DFT results

selenium in Pm-3m, I<sub>Se</sub>, 1/32 substitution by r2SCAN meta-GGA → DOS within ~0.4 eV of E<sub>F</sub> 0.510 states/eV per atom
thallium manganese chloride(010) in Pnma, 7.5 Å thick film by optPBE-vdW → electron affinity χ 3.92 eV
ScCu<sub>4</sub>Ga<sub>3</sub>O<sub>8</sub> in P2/m, Si<sub>Ga</sub> (site 3 of 3), 1/6 substitution by r²SCAN+D3(BJ)-ATM → substitutional energy 0.38 eV
TiRh<sub>3</sub> in P6<sub>3</sub>/mmc, Ru<sub>Rh</sub>, 1/18 substitution by HSE06 hybrid DFT → DOS within ~0.4 eV of E<sub>F</sub> 0.586 states/eV per atom
K2PbSeTe in P21/m, (010) surface, 13.5 Å film by HSE06 hybrid DFT → calculated band gap 1.83 eV
MnSe in I-4m2, neutral Se interstitial, 32-atom cell, Se-rich by r2SCAN meta-GGA → ΔE<sub>f</sub> 2.22 eV
Y<sub>3</sub>Ni<sub>8</sub>Ag in R3m, Sc<sub>Y</sub> (next to 12 Ni and 4 Y), 1/9 substitution by HSE06 hybrid DFT (remark: doubtful: it includes the strain energy of another functional's geometry) → substitutional energy -0.23 eV
Cu<sub>11</sub>Ga<sub>3</sub> in Pm, V<sub>Cu</sub><sup>×</sup> (site 4 of 6), Ga-rich limit, 28-atom supercell by r2SCAN meta-GGA → ΔE<sub>f</sub> 0.67 eV
CaRh<sub>6</sub>As<sub>4</sub> in P-6m2, H<sub>i</sub><sup>×</sup>, supercell size: 33 atoms, reference: pure elements by r2SCAN meta-GGA → ΔE<sub>f</sub> 0.62 eV
thortveitite (scandium disilicate), Ta<sub>Sc</sub>, 1/6 substitution by MS0 (remark: doubtful: it includes the strain energy of another functional's geometry) → substitutional energy 6.14 eV
TaMoSi in P-62m by PET-OMat-S (machine-learned potential) → single-crystal elastic constant C44 140.2 GPa, Poisson's ratio (Voigt–Reuss–Hill average) 0.266, longitudinal sound speed in the polycrystalline material 5.878 km s⁻¹, v<sub>t</sub> (polycrystal) 3.321 km s⁻¹, θ<sub>D</sub> from the mean sound velocity 441.7 K
AuIn8Bi2, (100) film, about 8 Å thick (on the ordered crystal's own axes), with Sn for the outermost In by DFT (PBEsol) → electron work function 4.15 eV
La<sub>6</sub>IrRhO<sub>14</sub> in C2/m by DFT (PBEsol) (remark: doubtful) → average distance d<sub>avg</sub> from Ir to the 6 nearest atoms 1.955 Å, average distance d<sub>avg</sub> from Rh to the 6 nearest atoms 1.996 Å
ordered PtS<sub>0.25</sub>SeTe<sub>0.75</sub> in Pm, Pt<sub>Se</sub><sup>×</sup> (site 1 of 4), supercell size: 24 atoms, reference: pure elements by HSE06 hybrid DFT (remark: doubtful: it includes the strain energy of another functional's geometry) → ΔE<sub>f</sub> 0.99 eV
CeO2, (111) film, about 9 Å thick by HISS → calculated band gap 4.19 eV
chalcopyrite-type CuPN<sub>2</sub>, Bi<sub>P</sub>, 1/8 substitution by DFT (PBEsol) → substitutional energy 5.63 eV
Ta5Mo4Ni in P4/mmm by EAM (force field) → VRH shear modulus G 78.63 GPa, isotropic Young's modulus in the Voigt–Reuss–Hill (VRH) scheme 208.8 GPa, single-crystal elastic constant C11 283.9 GPa, single-crystal elastic constant C12 162.5 GPa, single-crystal elastic constant C13 159.8 GPa, single-crystal elastic constant C33 284.4 GPa
CdSb<sub>2</sub>(0001) in P-3m1, 21.9 Å thick film by r²SCAN+D4 → DOS within ~0.2 eV of E<sub>F</sub> 0.565 states/eV per atom
ZrPtAl in P-62c, Xe<sub>i</sub><sup>×</sup>, supercell size: 36 atoms by r²SCAN+SOC (remark: doubtful: the average over energy may be far from the value at the Fermi level itself, and can even change the other way) → DOS within ~0.4 eV of E<sub>F</sub> 0.393 states/eV per atom
Y<sub>2</sub>Ta<sub>2</sub>C<sub>3</sub>(001) in C2/m, 16.3 Å thick film by DFT-LDA → DOS within ~0.2 eV of E<sub>F</sub> 0.501 states/eV per atom
BaPtCu in P-6m2, Ga substituting for Pt, 1 in 8 by r2SCAN meta-GGA → unit-cell edge length a 4.360 Å, cell parameter along the c axis 4.531 Å, average distance from the impurity site to the 3 nearest atoms 2.453 Å, relative change in volume per atom 0.815 %
K<sub>2</sub>NbBr<sub>2</sub>I<sub>4</sub> in C2/m by DFT (PBEsol) → DOS within ~0.4 eV of E<sub>F</sub> 0.729 states/eV per atom
ordered SrAl<sub>0.75</sub>In<sub>0.25</sub> in Pm by r²SCAN+D4 → atomic volume 37.8 A^3/atom
ZrNbNiP in P21/m, neutral Ni-on-Zr antisite, 32-atom cell by r²SCAN+rVV10 → DOS within ~0.4 eV of E<sub>F</sub> 0.677 states/eV per atom